DFT results

NaNb₃O₆(101) surface in No. 71 / DFT-r2SCAN / vacuum work function: 3.60 eV